Simulation summary

Task: estimate the r2SCAN+rVV10 result for the reaction Zr-O + NH3 → Zr-NH2 + H-O of one molecule with one Zr-O bond in amorphous ZrO2 network (encounter complex before reaction at one 2.02 Å bond selected for a low-lying TS, attacked Zr centre with 6 O ligands, departing O linked to 3 Zr at 130° and 132° to that bond) (remark: a learned potential made the glass; other bonds change too).
Answer: distance from the attacked Zr to the leaving O 2.05 Å, distance from the attacked Zr to the molecule's N 3.19 Å, distance from the molecule's N to the transferred H 1.03 Å and distance from the leaving O to the transferred H 2.00 Å

Q: What does r2SCAN+rVV10 give for the reaction Zr-O + H2O → Zr-OH + H-O of one molecule with one Zr-O bond in amorphous ZrSiO4 network (at one 1.99 Å bond picked as typical, with the attacked Zr bonded to 8 O, and the leaving O to 1 Si and 1 Zr at an angle of 160° to the bond, at the transition state) (remark: a learned potential made the glass; other bonds change too; the attacked bond doesn't fully break; a higher saddle may lie on the way)?
A: The distance from the attacked Zr to the leaving O is 2.30 Å, the distance from the attacked Zr to the molecule's O is 2.14 Å, the distance from the molecule's O to the transferred H is 2.03 Å and the distance from the leaving O to the transferred H is 0.98 Å.